Calculated properties

Within DFT (r2SCAN), LuRh2B2 in I4/mmm, no. 139 is found to have a net magnetic moment μ of 0.0 μB per atom.

YbRhGaGe in Pnma, no. 62 was studied in DFT (r2SCAN), where its net magnetic moment μ equals 0.0 μB per atom.

Within DFT (r2SCAN), tin ditelluride in Pa-3, no. 205 is found to have a net magnetic moment μ of 0.0 μB per atom.

Within DFT (r2SCAN), pyrite iridium(IV) selenide is found to have a net magnetic moment μ of 0.0 μB per atom.

Fe3Co4Ga in Im-3m, no. 229 was studied in DFT (r2SCAN), where its net magnetic moment μ equals 1.9 μB per atom.

CuInZrSe3 in Cmcm, no. 63 was studied in r²SCAN+rVV10, where its net magnetic moment μ equals 0.0 μB per atom.

KTaW8Se6S12 in P63/mmc was studied in r²SCAN+rVV10, where its net magnetic moment μ equals 0.0 μB per atom.

Within DFT (r2SCAN), KYAu4 in P6/mmm is found to have a net magnetic moment μ of 0.0 μB per atom.

ordered Mg0.5Zn0.5Al2O4 in Pmma, no. 51 was studied in DFT (r2SCAN), where its net magnetic moment μ equals 0.0 μB per atom.

Within r²SCANh, GdZn6Sn5Sb2As9S in P1, no. 1 is found to have a net magnetic moment μ of 0.3 μB per atom.

Within r²SCAN+rVV10, Al3SbP2 in I-4m2, no. 119 is found to have a net magnetic moment μ of 0.0 μB per atom.

thallium(I) orthovanadate in I-43m, no. 217 was studied in DFT (r2SCAN), where its net magnetic moment μ equals 0.0 μB per atom.